Calculated properties

Gd₃AlC [Pm-3m, cubic], -3.6% biaxial strain in the (001) plane by HSEsol -> theoretical band gap 0.00 eV
LaNi₄Ge [Cmmm, orthorhombic] by HSE12s+SOC -> theoretical band gap 0.00 eV
AuAg [Pmma, orthorhombic] by PBEsol+D3(BJ) -> theoretical band gap 0.00 eV
Pb₅SnS₅Se [P3m1, trigonal], +1.2% biaxial strain in the (0001) plane by hybrid DFT (HSE06) -> theoretical band gap 0.58 eV
La₂FeAlO₆ [I4/m, tetragonal], +3% biaxial strain in the (001) plane by hybrid DFT (HSE06) (remark: not the ground state; doubtful: two programs disagree under PBEsol) -> theoretical band gap 3.40 eV
Ta3Nb3As3Sb2P [C2], -2.25% biaxial strain in the (001) plane, other dimensions held by r2SCAN+SOC -> theoretical band gap 0.00 eV
Ge₄C [R3m, rhombohedral] by DFT (PBEsol) -> theoretical band gap 0.00 eV
CsRb₃TeHI [Imm2, orthorhombic], +4.5% shear strain between [100] and [010] by hybrid DFT (HSE06) -> theoretical band gap 2.84 eV
TiClI₃ [P6₃mc, hexagonal], at 6 GPa by HSE06+D3 -> theoretical band gap 2.01 eV
CaSr3S4 [P4/mmm], +1.5% biaxial strain in the (100) plane by hybrid DFT (HSE06) -> theoretical band gap 3.42 eV
AgNa₂YCl₆ [R3, rhombohedral] by hybrid DFT (HSE06) -> theoretical band gap 5.29 eV
TlGa₃Al₂As₆ [P3m1, trigonal] by rev-vdW-DF2 -> theoretical band gap 0.00 eV
Ti₆NbMoC₄ [R3m, rhombohedral] by HSE03+SOC -> theoretical band gap 0.00 eV
chalcopyrite MgSiP₂, -1% uniaxial strain along [110] by DFT (r2SCAN) -> theoretical band gap 1.66 eV; vs measured: unstrained MgSiP2 (chalcopyrite, I-42d): band gap = 2.03 eV (298 K, pseudodirect, E perpendicular to c, photoconductivity)
MgPbSn4Se6 [P2/m] by hybrid DFT (HSE06) -> theoretical band gap 0.00 eV
Lu3Al [Pm-3m] by hybrid DFT (HSE06) -> theoretical band gap 0.00 eV
TiAgAl [P63/mmc] by HISS -> theoretical band gap 0.00 eV
CsNaSn₂Cl₆ [R3, rhombohedral] by B3PW91 -> theoretical band gap 4.34 eV
TiSi₂C₃ [P3m1, trigonal], at 15 GPa by hybrid DFT (HSE06) -> theoretical band gap 2.02 eV
BaPdSbO₆ [P312, trigonal] by rev-vdW-DF2 -> theoretical band gap 0.00 eV
CuSeO₃ [P-1, triclinic] by PBEsol+SOC (remark: not the ground state) -> theoretical band gap 0.00 eV; vs measured: CuSeO3 (phase not stated): band gap = 3.9 eV
AgSe2O5 [C2/c] by LDA+U -> theoretical band gap 0.00 eV
ordered In₀.₂₅Ga₀.₇₅Sb [R3m, rhombohedral] by CAM-B3LYP -> theoretical band gap 2.44 eV; vs measured: In0.25Ga0.75Sb (alloy, F-43m): band gap = 0.5 eV (polycrystal, 300 K, electrical and optical)
PdAl₄Si [I4₁/amd, tetragonal] by DFT (PBEsol) -> theoretical band gap 0.00 eV
Ca2In2S5 [P-3m1], -1.6% biaxial strain in the (0001) plane by r2SCAN+D3(BJ)-ATM -> theoretical band gap 1.27 eV
BaPbSe₂ [P4/mmm, tetragonal] by hybrid DFT (HSE06) -> theoretical band gap 1.59 eV
SnAs [P6₃/mmc, hexagonal], on the lattice of AlAs by hybrid DFT (HSE06) -> theoretical band gap 0.00 eV
Cd4SSe3 [R3m] by SCAN -> theoretical band gap 0.95 eV
BiCuSeO [P4/nmm, tetragonal], at 12 GPa by TASK -> theoretical band gap 1.36 eV; vs measured: BiCuSeO (ZrSiCuAs type, P4/nmm) at ambient pressure: band gap = 0.82 eV
LiBeP [P4/nmm, tetragonal], -0.75% uniaxial strain along [001] by GW (G0W0 from PBE) -> theoretical band gap 1.97 eV
L12 TiPd₃, +1.5% uniaxial strain along [111] by DFT (PBEsol) -> theoretical band gap 0.00 eV
Bi3AsS3Te3 [Pm], on the lattice of Bi3SbS3Te3 by MS-B86bl -> theoretical band gap 0.38 eV